First-principles data

At the r2SCAN meta-GGA level, Ba4NiGa3 (space group Pmm2) shows an ε_2^inter(0.5 eV) of 47, an ε_2^inter(0.75 eV) of 24, an ε_2^inter(1 eV) of 18, an ε_2^inter(1.25 eV) of 17, an ε_2^inter(1.5 eV) of 14 and an ε_2^inter(2 eV) of 14.
At the r2SCAN meta-GGA level, Ba5Sr3 (space group Pmm2) shows a first-neighbor distance r(Ba–Sr) of 4.39 Å, a d_NN(Sr–Sr) of 4.41 Å and a d_NN(Ba–Ba) of 4.43 Å.
According to r2SCAN meta-GGA, Mg5GaAl2 (space group Cmcm, no. 63) has a volume-normalised absorption cross-section of a small spherical particle in water over 400–700 nm of 4.8 μm²/μm³ and a volume-normalised absorption cross-section of a small spherical particle in water over 700–1350 nm of 1.1 μm²/μm³.
According to r²SCAN+U, Rb3Mn2PaO8 (space group C2, no. 5) has a ⟨V_Bader⟩(Rb) of 25.5 Å³, a ⟨V_Bader⟩(Mn) of 9.1 Å³, a ⟨V_Bader⟩(Pa) of 15.6 Å³ and a ⟨V_Bader⟩(O) of 17.0 Å³.
At the r2SCAN meta-GGA level, Pd9CuAl2 (space group P4/mmm, no. 123) shows a Pd 4d electron count per atom (filled states) of 9.3, an E_F-referenced center of mass of the occupied Pd 4d partial DOS of -2.82 eV, a Cu 3d electron count per atom (filled states) of 9.7, an E_F-referenced center of mass of the occupied Cu 3d partial DOS of -2.25 eV, an Al 3p electron count per atom (filled states) of 1.9 and an E_F-referenced center of mass of the occupied Al 3p partial DOS of -3.97 eV.
According to r²SCAN+rVV10, Cs2Ra2O3 (space group P21/c, no. 14) has an average Bader charge of Cs of 0.76 e, an average Bader charge of Ra of 1.47 e and an average Bader charge of O of -1.48 e.
At the r²SCAN with spin–orbit coupling level, MgNi9In2 (space group R-3m) shows a magnetocrystalline anisotropy coefficient of -0.15 MJ/m³, a magnetocrystalline anisotropy energy of -0.018 meV per magnetic atom and a spin magnetization of 0.28 T.
At the r2SCAN meta-GGA level, Mn3Fe (space group Immm, no. 71) shows a V_zz at the Fe nucleus of -1.99 ×10²¹ V/m² and an EFG asymmetry parameter η at the Fe site of 0.38.
At the r2SCAN meta-GGA level, ZrCoAl3 (space group Pnma, no. 62) shows a plasma energy ħω_p of 3.01 eV, a Fermi velocity v_F (rms) of 3.04 ×10⁵ m/s, a λ × ρ_0 of 17.3 ×10⁻¹⁶ Ω m², a minimum plasma frequency of 2.06 eV, a max. plasma freq. of 4.25 eV and a resistivity scaling figure of merit ρλ for the best axis of 8.86 ×10⁻¹⁶ Ω m².
According to r2SCAN meta-GGA, CeMn2Al10 (space group Cmcm) has a first-neighbor distance r(Mn–Al) of 2.57 Å, a d_NN(Al–Al) of 2.61 Å and a first-neighbor distance r(Ce–Al) of 3.15 Å.
At the r2SCAN meta-GGA level, RbBr2F11 (space group I4/mcm, no. 140) shows a formation energy relative to the convex hull of 14 meV/atom, an E_coh of 2.25 eV/atom and a ρ_calc of 2.80 g/cm3.
According to r2SCAN meta-GGA, Rb2PtF4 (space group P4/mmm) has a Rb 4p electron count per atom (filled states) of 6.0, a centroid of the occupied Rb 4p PDOS (E_VBM = 0) of -9.84 eV, a Pt 5d electron count per atom (filled states) of 8.3, a centroid of the occupied Pt 5d PDOS (E_VBM = 0) of -1.66 eV, a F 2p electron count per atom (filled states) of 5.7 and a centroid of the occupied F 2p PDOS (E_VBM = 0) of -4.53 eV.